Calculated properties

formula & space group & theory & energy of mixing from Y4Ti3SnO14 and Y4Hf3SnO14 in the R-3m structure [meV/atom] \\
\hline
Y$_{4}$HfTi$_{2}$SnO$_{14}$ & C2/m & DFT-PBE & 0.804 \\